When La$_2$Au$_4$ZnSi$_3$ (lanthanum gold zinc silicide) [P$\bar{4}$m2] is calculated with r2SCAN, the Fermi-level DOS including spin-orbit effects is 0.36 per eV per atom.

We ran r2SCAN on intermetallic La$_4$Rh$_2$Cu [Cm] and found that its electron occupation of the 5d subshell per lanthanum atom is 2.2, its E$_F$-referenced center of mass of the occupied La 5d partial DOS is -1.89 eV, its electron occupation of the 4f subshell per lanthanum atom is 0.2, its E$_F$-referenced center of mass of the occupied La 4f partial DOS is -1.95 eV, its electron occupation of the 4d subshell per rhodium atom is 8.3 and its E$_F$-referenced center of mass of the occupied Rh 4d partial DOS is -2.54 eV.